Calculated properties

Ti substituting for Si at the Σ3 (112)[1-10] symmetric tilt grain boundary in fluorite CoSi2, substituting on the most compressed Si site, one solute atom per 1.04 nm² by r²SCAN (remark: not checked against measurements) -> E<sub>seg</sub> vs. substitutional solute in bulk CoSi<sub>2</sub> (E<sub>seg</sub> < 0: segregation favored) -0.18 eV
hydroxylated monoclinic HfO2(-111), with 2.3 terminal OH, 2.3 bridging OH and 2.3 H2O per nm², Cl atom (bonded to Hf; one of 2 alike) of intact adsorbed HfCl4, coverage 0.76 per nm² by r2SCAN ΔSCF on r2SCAN+rVV10 geometries (remark: its lab check passed, but had no case like this; a bond of the surface opens) -> binding energy E<sub>b</sub> of the chlorine 2p3/2 level with respect to the vacuum level of the surface without adsorbates (calibrated to one measured line) 203.20 eV
hexagonal La<sub>2</sub>O<sub>3</sub> (No. 164), fluorine–hafnium defect pair (F<sub>O</sub>–Hf<sub>La</sub>), charge -1, spin 1/2, on the O site with 6 La at a mean 2.73 Å, about C1 symmetry, nucleus: Hf with 5 O at 2.04 to 2.13 Å, part of the defect, 4.2 Å from the atom with the most spin by PBEsol on HSE06 geometries (remark: the cell is far too small for this state; the isotropic part lacks core polarization) -> ¹⁷⁷Hf Fermi contact hyperfine interaction 1.58 MHz, ¹⁷⁷Hf dipolar HFC A<sub>dip</sub> (A∥ = A<sub>iso</sub> + 2A_dip) 1.32 MHz
β-Ga2O3 (C2/m), Al on Ga's site next to Ti on Ga's site, charge +1, on the Ga site with 6 O at 1.94 to 2.07 Å, atom: Ti with 6 O at 1.88 to 2.11 Å, part of the defect by PBEsol ΔSCF on r2SCAN geometries (remark: such values missed their lab check, which had only other elements; less sure, as charge may have moved towards the hole) -> Ti 2p core-level shift with respect to Ti_Ga in the +1 charge state 0.02 eV
molybdenite (MoS<sub>2</sub>) (No. 194), oxygen–tantalum defect pair (O<sub>S</sub>–Ta<sub>Mo</sub>), 2H polytype, at the measured lattice, charge -1, atom: Mo with 1 O at 2.08 Å and 5 S at 2.39 to 2.42 Å, 2.1 Å from the defect by PBEsol ΔSCF on r2SCAN geometries (remark: such values missed their lab check, which had only other elements) -> Mo 3d core-level shift (CLS) referenced to the ideal bulk crystal -0.27 eV
amorphous indium-zinc oxide (1:2 In:Zn), In atom (bonded to 6 O; 3.25 Å from the defect) at an O vacancy (charge +2; the missing O was bonded to 2 In and 2 Zn; nearest metals Zn at 2.2 Å, Zn at 2.7 Å, In at 2.8 Å, In at 3.0 Å and Zn at 3.1 Å) by r²SCAN (remark: not checked against measurements; a learned potential made the glass; without the cell's charged background, about 0.2 eV higher per unit of positive charge; with the core hole its sign may differ) -> In 1s BE shift (initial state only) vs. mean In BE of the defect-free film 0.02 eV, initial-state chemical shift of the In 1s XPS binding energy from the same atom's defect-free value 0.29 eV
clean w-ZnO(10-10), reaction Hf(NEtMe)4 → Hf(NEtMe)3* + NEtMe* (dissociative adsorption), 1.34 nm² surface cell by HSE06-D3(BJ)//r2SCAN+rVV10 (remark: r2SCAN+rVV10 missed its lab check on barriers; a higher saddle may lie on the way; a lower path may exist; crowded by its periodic images; other bonds change too; the saddle covers only a later part of the step; the saddle covers only part of the step) -> reverse reaction barrier measured from an intermediate 0.50 eV
N dangling bond (backed by two Si) near the interface of Si3N4 on GaN(1-100), 3.4 Å from interface 2 on the amorphous Si<sub>3</sub>N<sub>4</sub> side by HSE06 (remark: one site in one model; this method missed its lab check) -> trap energy E<sub>T</sub> − E<sub>V</sub> for the +1/0 transition, with respect to the GaN valence band 2.07 eV, (+1/0) charge transition level below the CBM of GaN 1.14 eV, trap energy E<sub>T</sub> − E<sub>V</sub> for the +1/0 transition, with respect to the a-Si<sub>3</sub>N<sub>4</sub> valence band 1.12 eV, E<sub>CBM</sub>(a-Si<sub>3</sub>N<sub>4</sub>) − ε(+1/0) 3.33 eV, trap energy E<sub>T</sub> − E<sub>V</sub> for the 0/-1 transition, with respect to the GaN valence band 2.29 eV, (0/-1) charge transition level below the CBM of GaN 0.92 eV
aqueous cleavage of the Si-C bond of SiF3-CH2SiH3 (a cluster model of SiC or SiCO) by F⁻ with NH4⁺, 1 M pre-complexed etchant, +3 explicit H2O, associative route by LC-ωPBE-D3(BJ)/SMD//B3LYP-D4 (remark: this method missed its lab check; the change with temperature is unreliable) -> log10 k (Eyring, per bond, k in s⁻¹, 80 °C, 1 M preassociated etchant) -6.2
reaction Rh(CH2CHCHCH2)(Cp)* → Rh(CH2CHCHCH)(Cp)* + H* on Rh(111) precovered with 5.7 NH per nm², surface cell area 1.57 nm² by harmonic transition-state theory on optB88-vdW//rev-vdW-DF2 (remark: the same calculation in rev-vdW-DF2 missed its lab check on clean surfaces' barriers; may be too fast, as any rise to the separated fragments isn't counted) -> log10 of the reactive uptake coefficient at 300 °C, excluding site blocking by the layer -3.5
Pt monomer on bare ZrN(100) by r2SCAN+rVV10 (remark: this method missed its lab check on metal adatoms; the program warned about an electronic state) -> adatom adsorption energy, E<sub>ads</sub> = E(slab+atom) − E(slab) − E(atom) -5.269 eV
amorphous In-Zn oxide (In:Zn = 1:5), O atom (bonded to 4 Zn; 3.13 Å from the defect) at an O vacancy with one H 2.3 Å away (charge -1; as H on metal; the missing O was bonded to 1 In and 4 Zn; the metals nearest to the vacant site are Zn at 1.5 Å, Zn at 1.7 Å, Zn at 2.0 Å, Zn at 2.4 Å and In at 2.4 Å) by HSE06 on r2SCAN geometries (remark: such values missed their lab check; a learned potential made the glass; it may ionize in a larger cell; metals trap two of the electrons, and in HSE06 such forms are almost never as stable as charge +1) -> oxygen-17 quadrupolar coupling C_Q 3.02 MHz
(0001)-oriented β-Si<sub>3</sub>N<sub>4</sub> with 6.0 NH<sub>2</sub> and 6.0 NH surface species per nm², band of the symmetric N-H stretch of NH2 bonded to Si (one mode per cell) at the reacting site after the step N-H* + HfI4 → N-HfI3* + HI, cell area 1.5 nm² by PBEsol (remark: not checked against measurements; the product may have lower forms; rough, from few k-points) -> infrared band strength per cell, summed over the two in-plane axes 38 km/mol
perovskite BaZrO<sub>3</sub> supercell of 8 formula units with 2 Ba replaced by Na and 1 O removed, lowest-energy arrangement found, fully relaxed cell, space group Pmm2, pseudocubic a ≤ b ≤ c by PBEsol (remark: not checked against measurements) -> lattice constant a 4.151 Å, unit-cell edge length b 4.151 Å, c-axis length 4.189 Å, formula-unit volume 72.17 Å3, mean angle subtended at a shared anion by adjacent octahedral cations 171.5 °
bare Al(111) substrate, ordered monolayer of the thiol C4H10S (R-SH → RS* + ½ H2, R = butyl), packing density 4.15 molecules/nm², 2 per supercell by rev-vdW-DF2 (remark: not checked against measurements) -> bare-surface work function Φ<sub>0</sub> 4.23 eV
amorphous gallium-zinc oxide (1:2 Ga:Zn), Zn atom (bonded to 4 O; 3.29 Å from the defect) at interstitial H (charge -1; as a hydroxyl; nearest metals Zn at 2.4 Å, Zn at 2.4 Å, Ga at 2.5 Å, Zn at 2.9 Å and Zn at 3.1 Å) by HSE06 on r2SCAN geometries (remark: such values missed their lab check; a learned potential made the glass; metals trap two of the electrons, and in HSE06 such forms are almost never as stable as charge +1; includes a lasting rearrangement of the glass) -> ⁶⁷Zn quadrupolar coupling constant C_Q 19.1 MHz